Calculated properties

Formula  Space group  System  Method  Remark  Result
trigonal BaAlSiH  No. 156  -  HLE17  -  onset of strong absorption (10 per μm) 1.854 eV; reflectance at 589 nm 40.99 %; refractive index at 589 nm 4.357; extinction coefficient at 589 nm 0.914; refractive index at 193 nm 0.932; extinction coefficient at 193 nm 1.700
tetragonal Ti3ZnAl2  No. 123  -  DFT (LDA)  -  density of states within about 0.4 eV of the Fermi level 0.939 states/eV per atom
tetragonal ScCoFeGe2  No. 119  Ni replacing Fe, substitution level 1/5  DFT-r2SCAN  -  substitution energy -1.1 eV
tetragonal Mn3N2 (manganese(II) nitride)  No. 139  Ca replacing Mn (5-fold site), substitution level 1/24  BEEF-vdW  doubtful: it includes the strain energy of another functional's geometry  substitution energy -0.1 eV
Nb5Al  Cmmm  (010) surface, 13.6 Å film  BEEF-vdW  doubtful: it includes the strain energy of another functional's geometry  surface energy 2.5 J/m2
stannite Cu2HgGeS4  I-42m  B substituting for Hg, 1 in 4  DFT-HSE06  -  computed gap between filled and empty levels 0.000 eV
monoclinic In4Sn5  No. 12  (010) facet, slab thickness = 4.8 Å  DFT-PBEsol  -  work function 4.3 eV
monoclinic PtSeTe  No. 11  (010) facet, slab thickness = 5.9 Å  DFT-r2SCAN  -  density of states within about 0.2 eV of the Fermi level 0.433 states/eV per atom
hexagonal Hf6Zr2Mn  No. 189  neutral Hf antisite on the Zr site, 27-atom supercell, referenced to the pure elements  r2SCAN+SOC  doubtful: it includes the strain energy of another functional's geometry  defect formation energy 0.0 eV
L12 Pd3Cu  -  -  r2SCAN+rVV10  doubtful  mean Fermi velocity 3.470 10⁵ m/s
monoclinic In6AlP3As4  No. 8  -  HSE12s  -  density of states within about 0.4 eV of the Fermi level 0.366 states/eV per atom
monoclinic LaAlTa2O8  No. 8  neutral Ta vacancy (site 2 of 2), calculated in a cell of 48 atoms  SCAN  -  net spin moment of the cell 1 μB; largest spin moment on one atom 0.697 μB